DFT results

cubic ZrC(100)/trigonal BaMg₂Sb₂(101̄1) interface by r²SCAN+rVV10 with HSE06 band edges (remark: this method failed a lab check: a barrier's change between two metals on one substrate) -> electron barrier 0.289 eV, hole barrier 0.877 eV
orthorhombic Y₃Ge₄(001)/InSe(0001) (P6̄m2) interface by r²SCAN+rVV10 with HSE06 band edges (remark: this method failed a lab check: a barrier's change between two metals on one substrate) -> electron barrier 0.377 eV, hole barrier 0.724 eV
monolayer PtTe2 on HfTe2 by r²SCAN+rVV10 with HSE06 band edges (remark: this method failed a lab check: a barrier's change between two contacts, against spectra) -> electron barrier 0.838 eV, hole barrier -0.187 eV
Fm-3m TiN(100) on I41/amd YPO4(110) by r²SCAN+rVV10 with HSE06 band edges (remark: this method failed a lab check: a barrier's change between two metals on one substrate) -> electron barrier 2.21 eV, hole barrier 5.66 eV
hexagonal Zr(101̄0)/orthorhombic GeAsSe(001) interface by r²SCAN+rVV10 with HSE06 band edges (remark: this method failed a lab check: a barrier's change between two metals on one substrate) -> electron barrier 1.12 eV, hole barrier 1.16 eV
4H-SiC with an a-Nb₀.₇Hf₀.₃O₂.₃₅ overlayer by r²SCAN with hybrid band edges (remark: a learned potential made the glass; this method failed a lab check: barrier for electrons) -> electron barrier 0.0710 eV
P63/mmc Ru(10-10) on I4/mmm K2MgH4(001) by r²SCAN+rVV10 with HSE06 band edges (remark: this method failed a lab check: a barrier's change between two metals on one substrate) -> electron barrier 1.03 eV, hole barrier 3.57 eV
hexagonal Ti(0001)/rhombohedral BiAlO₃(112̄0) interface by r²SCAN+rVV10 with HSE06 band edges (remark: this method failed a lab check: a barrier's change between two metals on one substrate) -> electron barrier 0.728 eV, hole barrier 2.95 eV